First-principles data

1. α-cristobalite SiO2(101) with 4.9 single silanols per nm², band of the O-H stretch of weakly hydrogen-bonded OH bonded to Si (mixed with the O-H stretch of OH bonded to Si; the higher in wavenumber of 2 such; one mode per cell) at the reacting site after the step O-SiMe3* + AlMe3 → O-AlMe2* + SiMe4 (earlier: SiMe3(NMe2) binds at O-H and loses NMe2 as HNMe2), 1.6 nm² cell: rev-vdW-DF2 (remark: not checked against measurements; the product may have lower forms) out-of-plane IR intensity per cell 1.4 km/mol
2. bare (0001)-oriented Ru, band of the rock of CH3 bonded to Si (mixed with the rock of CH3 bonded to Ru and Si; the lower in wavenumber of 2 such; one mode per cell) at the reacting site before the step SiMe3* → SiMe2* + Me* (earlier: SiMe3(NMe2) dissociates at its bond to NMe2), 1.0 nm² per periodic cell: r2SCAN+rVV10 (remark: not checked against measurements) out-of-plane IR intensity per cell 1.5 km/mol
3. bare (111)-oriented Cu, band of the Ru-O stretch of O bonded to Ru (one mode per cell) at the reacting site after the step RuO4 → RuO3* + O*, 0.9 nm² per periodic cell: rev-vdW-DF2 (remark: not checked against measurements; the product may have lower forms) out-of-plane IR intensity per cell 94 km/mol
4. a-InGaZnO$_4$ with 6.9 surface OH sites per nm², band of the Al-O stretch of OH bonded to Al and In (mixed with the Al-O stretch of O bonded to Al and two Zn; one mode per cell) at the reacting site after the step O-H* + O-AlCl2* → (O)2AlCl* + HCl (earlier: AlCl3 monomer binds at O-H and loses Cl as HCl), 1.2 nm² per periodic cell: GGA-PBEsol (remark: not checked against measurements; one small patch, and a learned potential made the glass; other bonds also changed, which the equation doesn't show; the product may have lower forms; rough, from few k-points) IR band intensity per simulation cell (sum over both field directions parallel to the surface) 96 km/mol
5. hydroxylated monoclinic HfO2(-111), with 2.3 terminal OH and 2.3 bridging OH per nm², band of the bend of OH bonded to Hf (one mode per cell) at the reacting site before the step O-H* + Ru(EtCp)(dmpd) → O-Ru(EtCp)* + Hdmpd (dmpd = 2,4-dimethylpentadienyl), 1.3 nm² cell: r2SCAN+rVV10 (remark: not checked against measurements) out-of-plane IR intensity per cell 27 km/mol
6. otherwise hydrogen-saturated 2×1 silicon (001) surface, band of the antisymmetric Si-C stretch of C bonded to four Si (mixed with the rock of SiH3 bonded to C; the higher in wavenumber of 2 such; 2 modes per cell) at the reacting site after the step Si2H6(g) → SiH3* + SiH3* (at the two atoms of one dimer (bare Si and bare C)), 2.4 nm² per periodic cell: GGA-PBEsol (remark: not checked against measurements; the product may have lower forms; rough, from few k-points) IR band intensity per simulation cell (sum over both field directions parallel to the surface) 840 km/mol
7. β-Si3N4(0001) with 6.0 NH2 and 6.0 NH per nm², band of the antisymmetric Si-C stretch of CH3 bonded to Si (mixed with the rock of CH3 bonded to Si; the lower in wavenumber of 2 such; one mode per cell) at the reacting site after the step N-H* + SiMe3(NMe2) → N-SiMe2(NMe2)* + CH4, 1.5 nm² cell: rev-vdW-DF2 (remark: not checked against measurements; the product may have lower forms) out-of-plane IR intensity per cell 0.1 km/mol
8. bare Ir(111), band of the symmetric Pt-C stretch of CH3 bonded to Pt (one mode per cell) at the reacting site after the step Pt(MeCp)Me3 → C9H15Pt* + H* (Pt(MeCp)Me3 dissociates at a C-H bond of the ring's methyl), 1.0 nm² cell: rev-vdW-DF2 (remark: not checked against measurements; the product may have lower forms) out-of-plane IR intensity per cell 5.9 km/mol
9. hydroxyl-terminated α-Al$_2$O$_3$(0001) (15.3 μ-OH/nm²), band of the symmetric C-H stretch of CH2 bonded to C and Ru (2 modes per cell) at the reacting site after the step Ru(dmbd)(CO)3 → Ru(dmbd)(CO)2* + CO (dmbd = 2,3-dimethylbutadiene), 1.4 nm² per periodic cell: rev-vdW-DF2 (remark: not checked against measurements; the product may have lower forms) out-of-plane IR intensity per cell 1.8 km/mol
10. TiN(111), with a full layer of O in the places of the next N, and H on one O in three, band of the symmetric Ti-O stretch of O bonded to three Ti (the lower in wavenumber of 2 such; 7 modes per cell), 0.9 nm² cell: GGA-PBEsol (remark: not checked against measurements; an idealized termination) out-of-plane IR intensity per cell 0.0 km/mol
11. bare (110)-oriented Mo, band of the rock of CH3 bonded to In and Mo (mixed with the Mo-C stretch of CH3 bonded to In and Mo; the lower in wavenumber of 2 such; one mode per cell) at the reacting site after the step InMe3 → InMe2* + Me*, 1.1 nm² per periodic cell: GGA-PBEsol (remark: not checked against measurements; the product may have lower forms) out-of-plane IR intensity per cell 0.7 km/mol
12. bare (111)-oriented Rh, band of the antisymmetric deformation of CH3 bonded to two Rh (the higher in wavenumber of 2 such; one mode per cell) at the reacting site before the step Me* + H* → CH4 (earlier: CH4 dissociates at a bond to H), 1.0 nm² per periodic cell: rev-vdW-DF2 (remark: not checked against measurements) out-of-plane IR intensity per cell 0.0 km/mol